First-principles data

According to r²SCAN+D4, SrFe2As2 [I4/mmm] (remark: the same as without the splitting, since it is a metal in r²SCAN+D4) has a frequency of the highest optical mode at Γ with LO–TO splitting of 261 cm^-1.
According to optB88-vdW, CeSi [Pnma] has a formation enthalpy of -0.60 eV atom⁻¹.
At the HSE06 with spin-orbit coupling level, CuLa₃O₂S₃ [Pnma] (on the r2SCAN structure) shows a theoretical minimum direct band gap of 1.82 eV.
At the DFT-PBE level, quartz-type AsGaO₄ shows a formation enthalpy of -1.47 eV atom⁻¹. As measured, it has a formation enthalpy of -240.6 kcal/mol (298 K).